Simulation summary

| formula | system | functional | remark | dissociation energy at 0 K [eV] |
|---|---|---|---|---|
| gas-phase dissociation Te(OH)(OMe)⁺ → Te(OH) + OCH3⁺ (rearranged) | - | ωB97M-V//ωB97X-D3(BJ) | not checked against measurements | 1.33 |
| anion dissociation (IrHCl2⁻ → IrHCl + Cl⁻, gas phase) | - | ωB97M-V//ωB97X-D3(BJ) | not checked against measurements | 3.12 |
| the gas-phase dissociation W(O)H2⁻ → W(O)H⁻ + H | - | ωB97M-V//ωB97X-D3(BJ) | not checked against measurements; a ground state's spin is unsure | 3.19 |
| TaF2⁺ formation from gaseous TaOF2⁺ by neutral loss of O | - | ωB97M-V//ωB97X-D3(BJ) | not checked against measurements | 6.92 |
| gas-phase dissociation SnCl3(OMe)⁺ → SnCl2(OMe) + Cl⁺ | - | ωB97M-V//ωB97X-D3(BJ) | not checked against measurements | 6.64 |
| elimination of a neutral Mo atom from gaseous Mo(OH)⁻ to form OH⁻ | - | ωB97M-V//ωB97X-D3(BJ) | not checked against measurements | 2.65 |
| gas-phase dissociation SnF4(AsH3)⁺ (in loosely held pieces) → SnF3(AsH3) + F⁺ | - | ωB97M-V//ωB97X-D3(BJ) | not checked against measurements | 12.31 |
| gas-phase dissociation SiCpMe3⁺ → SiCpMe2⁺ + CH3 | - | ωB97M-V//ωB97X-D3(BJ) | not checked against measurements | 1.64 |
| gas-phase dissociation ZrF4(NH3)⁺ (in loosely held pieces) → ZrF3(NH3) + F⁺ | - | ωB97M-V//ωB97X-D3(BJ) | not checked against measurements | 13.78 |
| ZrF3⁻ formation by gas-phase elimination of atomic Cl from ZrF3Cl⁻ | - | ωB97M-V//ωB97X-D3(BJ) | not checked against measurements | 4.95 |
| gas-phase dissociation InH2(SMe)⁺ → InH(SMe) + H⁺ | - | ωB97M-V//ωB97X-D3(BJ) | not checked against measurements | 8.00 |
| gas-phase dissociation AlMe2(acac)⁻ → AlMe(acac)⁻ + CH3 | acac: acetylacetonato | ωB97M-V//ωB97X-D3(BJ) | not checked against measurements; a ground state's spin is unsure | 3.79 |
| dissociation of gaseous AsH2(SiH3)⁺ into AsH(SiH3) and H⁺ | - | ωB97M-V//ωB97X-D3(BJ) | not checked against measurements | 7.66 |
| gas-phase dissociation GaCl2(OMe)⁺ → GaCl2⁺ + OCH3 | - | ωB97M-V//ωB97X-D3(BJ) | not checked against measurements | 1.69 |
| the gas-phase dissociation SnMe3(Me-amd)⁺ → SnMe3 + Me-amd⁺ (rearranged) | Me-amd: N,N'-dimethylacetamidinato | ωB97M-V//ωB97X-D3(BJ) | not checked against measurements | 4.22 |
| gas-phase dissociation ZrCp(NMe2)3⁺ → Zr(NMe2)3⁺ + Cp | - | ωB97M-V//ωB97X-D3(BJ) | not checked against measurements | 2.69 |